Calculated properties

O-vacancy defect near the interface of an amorphous Al$_{2}$O$_{3}$ film on amorphous In$_{3}$GaZn$_{2}$O$_{8}$, 6.8 Å into the amorphous In3GaZn2O8 from interface 1, at a site bonded to 1 Ga + 1 In + 2 Zn, Fermi level at the VBM of amorphous In3GaZn2O8, against O2 molecules / HISS (remark: one site in one model; includes a wider rearrangement of the stack; not converged with the cell's size; an unsure charge correction; a lower structure may be missing; not checked against measurements) / formation energy of the +2 charge state -2.26 eV